r²SCAN+rVV10 with HSE06 band edges predicts that vanadium (V, which isn't a vacancy) on Ge's site in α-GeTe (R3m) (in the growth that favours it most, with chemical potentials relative to the elements of -1.49 eV for V and 0 eV for Ge) (remark: the defect may not keep this charge in a larger cell; not checked against measurements) has a formation energy (charge +2, Fermi level at VBM) of 1.50 eV, a formation energy (charge +1, Fermi level at VBM) of 1.03 eV and a formation energy (charge -3, Fermi level at VBM) of 3.49 eV.
HSE gives interstitial Ti in B4C (Cm) (with the pure elements as reservoirs) (remark: a lower state may be missing; a hybrid suits this metal reservoir poorly; not checked against measurements) a formation energy (charge 0, Fermi level at VBM) of 4.63 eV, a formation energy (charge -1, Fermi level at VBM) of 7.16 eV and a formation energy (charge -2, Fermi level at VBM) of 10.50 eV.
r²SCAN+rVV10 with HSE06 band edges gives Mo at an interstitial site (Mo_i) in wurtzite CdS (in the growth that favours it most, with chemical potentials relative to the elements of 0 eV for Mo) (remark: a lower state may be missing; an unsure finite-size correction; not checked against measurements) a formation energy (charge +4, Fermi level at VBM) of 0.00 eV, a formation energy (charge +3, Fermi level at VBM) of -0.73 eV and a defect formation energy at mid-gap of 2.61 eV.
r²SCAN+rVV10 with HSE06 band edges gives N on the Sb site (N_Sb) in zincblende AlSb (in the growth that favours it most, with chemical potentials relative to the elements of -3.35 eV for N and -0.48 eV for Sb) (remark: an unsure finite-size correction; not checked against measurements) a formation energy (charge -3, Fermi level at VBM) of 8.55 eV.
r²SCAN with HSE06 band edges gives Sn on B's site in BN (F-43m) (in the growth that favours it most, with chemical potentials relative to the elements of 0 eV for Sn and -1.6 eV for B) (remark: not converged with the cell's size; not checked against measurements) a formation energy (charge +1, Fermi level at VBM) of 6.44 eV and a defect formation energy at mid-gap of 9.34 eV.
r²SCAN with HSE06 band edges + a polaron self-interaction correction predicts that H on the O site (H_O) in B-Ta2O5 (on the 8f site with 2 Ta neighbours at a mean 1.92 Å, in the growth that favours it most, with chemical potentials relative to the elements of -0.71 eV for H and -4.29 eV for O) (remark: not checked against measurements) has a formation energy (charge 0, Fermi level at VBM) of 1.58 eV.
r²SCAN with HSE06 band edges gives As at an interstitial site (As_i) in ordered Hf0.5Zr0.5O2 (Cmmm, No. 65) (in the growth that favours it most, with chemical potentials relative to the elements of 0 eV for As) (remark: a lower state may be missing; not checked against measurements) a formation energy (charge +2, Fermi level at VBM) of -0.63 eV, a formation energy (charge +1, Fermi level at VBM) of 2.49 eV, a formation energy (charge 0, Fermi level at VBM) of 6.32 eV, a formation energy (charge -1, Fermi level at VBM) of 9.28 eV, a formation energy (charge -2, Fermi level at VBM) of 13.72 eV and a formation energy (charge -3, Fermi level at VBM) of 16.67 eV.
r²SCAN with HSE06 band edges gives F on O's site in alpha-TeO2 (P41212) (in the growth that favours it most, with chemical potentials relative to the elements of -2.91 eV for F and -1.58 eV for O) (remark: not checked against measurements) a formation energy (charge +1, Fermi level at VBM) of -1.72 eV, a formation energy (charge 0, Fermi level at VBM) of 1.36 eV, a formation energy (charge -1, Fermi level at VBM) of 4.04 eV and a defect formation energy at mid-gap of 0.36 eV.
r²SCAN+rVV10 with HSE06 band edges predicts that Mo at an interstitial site (Mo_i) in GaSb-I (in the growth that favours it most, with chemical potentials relative to the elements of -0.13 eV for Mo) (remark: an unsure finite-size correction; a lower state may be missing; the defect may not keep this charge in a larger cell; not checked against measurements) has a formation energy (charge +3, Fermi level at VBM) of 3.38 eV.
r²SCAN with HSE06 band edges gives Au at an interstitial site (Au_i) in zincblende SiC (in the growth that favours it most, with chemical potentials relative to the elements of 0 eV for Au) (remark: a lower state may be missing; an unsure finite-size correction; not checked against measurements) a formation energy (charge +3, Fermi level at VBM) of 8.69 eV.
r²SCAN+rVV10 with HSE06 band edges gives Ni on In's site in zinc-blende InAs (F-43m) (in the growth that favours it most, with chemical potentials relative to the elements of -0.37 eV for Ni and -0.46 eV for In) (remark: the defect may not keep this charge in a larger cell; not checked against measurements) a formation energy (charge +1, Fermi level at VBM) of 2.07 eV and a formation energy (charge -2, Fermi level at VBM) of 3.20 eV.
r²SCAN with HSE06 band edges + a polaron self-interaction correction predicts that Ga on Ti's site in tetragonal BaTiO3 (P4mm) (in the growth that favours it most, with chemical potentials relative to the elements of -3.98 eV for Ga and -8.88 eV for Ti) (remark: the perfect host is probably unstable at 0 K; not checked against measurements) has a formation energy (charge 0, Fermi level at VBM) of 1.51 eV.
r²SCAN with HSE06 band edges predicts that Cr at an interstitial site (Cr_i) in zincblende AlP (F-43m, No. 216) (in the growth that favours it most, with chemical potentials relative to the elements of -0.06 eV for Cr) (remark: a lower state may be missing; the defect may not keep this charge in a larger cell; an unsure finite-size correction; not checked against measurements) has a formation energy (charge +3, Fermi level at VBM) of 0.30 eV.
r²SCAN+rVV10 with HSE06 band edges predicts that B on the P site (B_P) in ordered InAs0.25P0.75 (P-43m, No. 215) (an ordered alloy, in the growth that favours it most, with chemical potentials relative to the elements of -0.28 eV for B and -0.7 eV for P) (remark: the defect may not keep this charge in a larger cell; not checked against measurements) has a formation energy (charge +1, Fermi level at VBM) of 3.92 eV.
HSE predicts that Cl on the O site (Cl_O) in hexagonal La2O3 (on the 1a site with 6 La + 6 O neighbours at a mean 2.94 Å, with the pure elements as reservoirs) (remark: not checked against measurements) has a formation energy (charge 0, Fermi level at VBM) of 3.34 eV.
HSE gives N on F's site in rhombohedral YOF (R-3m) (with the pure elements as reservoirs) (remark: not checked against measurements) a formation energy (charge -1, Fermi level at VBM) of 11.28 eV and a formation energy (charge -2, Fermi level at VBM) of 14.49 eV.
r²SCAN with HSE06 band edges + a polaron self-interaction correction predicts that H on the O site (H_O) in tetragonal PbTiO3 (on the 1b site with 1 Ti neighbours at a mean 1.76 Å, in the growth that favours it most, with chemical potentials relative to the elements of -0.71 eV for H and -2.69 eV for O) (remark: not checked against measurements) has a formation energy (charge 0, Fermi level at VBM) of 2.83 eV.
r²SCAN with HSE06 band edges gives S on the As site (S_As) in zincblende AlAs (F-43m, No. 216) (in the growth that favours it most, with chemical potentials relative to the elements of -2.07 eV for S and -1.25 eV for As) (remark: not checked against measurements) a formation energy (charge +1, Fermi level at VBM) of -0.79 eV, a formation energy (charge -1, Fermi level at VBM) of 3.71 eV and a defect formation energy at mid-gap of 0.26 eV.
r²SCAN with HSE06 band edges gives Si on the Y site (Si_Y) in C-type Y2O3 (on the 24d site with 6 O neighbours at a mean 2.28 Å, in the growth that favours it most, with chemical potentials relative to the elements of 0 eV for Si and -2.27 eV for Y) (remark: not checked against measurements) a formation energy (charge +1, Fermi level at VBM) of -1.57 eV and a defect formation energy at mid-gap of 1.26 eV.
r²SCAN with HSE06 band edges gives C on N's site in β-Si3N4 (P63/m) (on the 2c site with 3 Si neighbours at a mean 1.73 Å, in the growth that favours it most, with chemical potentials relative to the elements of 0 eV for C and -1.79 eV for N) (remark: not checked against measurements) a formation energy (charge +1, Fermi level at VBM) of 0.84 eV, a formation energy (charge 0, Fermi level at VBM) of 1.79 eV, a formation energy (charge -1, Fermi level at VBM) of 4.43 eV and a defect formation energy at mid-gap of 1.55 eV.
r²SCAN with HSE06 band edges predicts that interstitial Mo in ferroelectric LiNbO3 (R3c) (in the growth that favours it most, with chemical potentials relative to the elements of 0 eV for Mo) (remark: a lower state may be missing; an unsure finite-size correction; the guest may have taken a host atom's site; not checked against measurements) has a formation energy (charge +6, Fermi level at VBM) of -18.01 eV, a formation energy (charge +5, Fermi level at VBM) of -15.31 eV, a formation energy (charge +4, Fermi level at VBM) of -12.43 eV and a defect formation energy at mid-gap of -2.92 eV.
r²SCAN with HSE06 band edges gives interstitial Fe in MgO (Fm-3m) (in the growth that favours it most, with chemical potentials relative to the elements of 0 eV for Fe) (remark: a lower state may be missing; an unsure finite-size correction; not checked against measurements) a formation energy (charge +3, Fermi level at VBM) of 0.26 eV.
r²SCAN+rVV10 with HSE06 band edges gives Si on the Se site (Si_Se) in γ-InSe (R3m, No. 160) (on the 3a site with 3 In neighbours at a mean 2.65 Å, in the growth that favours it most, with chemical potentials relative to the elements of 0 eV for Si and -1.31 eV for Se) (remark: not checked against measurements) a formation energy (charge -1, Fermi level at VBM) of 2.64 eV, a formation energy (charge -2, Fermi level at VBM) of 3.83 eV and a defect formation energy at mid-gap of 2.06 eV.
r²SCAN with HSE06 band edges predicts that interstitial Na in Cu2O (Pn-3m) (in the growth that favours it most, with chemical potentials relative to the elements of -1.89 eV for Na) (remark: a lower state may be missing; not checked against measurements) has a formation energy (charge +1, Fermi level at VBM) of 1.16 eV, a formation energy (charge 0, Fermi level at VBM) of 2.63 eV and a defect formation energy at mid-gap of 2.18 eV.